DFT results

We ran transition-state theory on rev-vdW-DF2//r2SCAN+rVV10 on the etch step *NbO + *Cl → NbOCl(g) (the Nb is an adatom, and takes Cl from the terrace) on Nb(110) with a terrace Cl coverage of 3.3 nm⁻² (1.23 nm² cell) (remark: not checked against measurements; its electronic state is in doubt; the products lie above the transition state) and found that its log10 of the rate constant of crossing the barrier in s⁻¹ (25 °C) is 4.8, its log10 of the rate constant of crossing the barrier in s⁻¹ (250 °C) is 8.3 and its log10 of the rate constant of crossing the barrier in s⁻¹ (600 °C) is 10.1.
We ran transition-state theory on r2SCAN+rVV10 on the reaction O-H* + Hf(NEtMe)4 → O-Hf(NEtMe)3* + HNEtMe (first ligand exchange) on amorphous SiO2 with 4.1×10¹⁴ OH/cm² (1.45 nm² cell) (remark: this method missed its lab check on barriers; a barrierless path may exist; a lower path may exist; one patch of a glass that a learned potential made) and found that its log10 of the rate constant of crossing the barrier in s⁻¹ (from the adsorbed state, 100 °C) is 11.3, its log10 of the rate constant of crossing the barrier in s⁻¹ (from the adsorbed state, 200 °C) is 11.6, its log10 of the rate constant of crossing the barrier in s⁻¹ (from the adsorbed state, 300 °C) is 11.8 and its log10 of the rate constant of crossing the barrier in s⁻¹ (from the adsorbed state, 400 °C) is 11.9.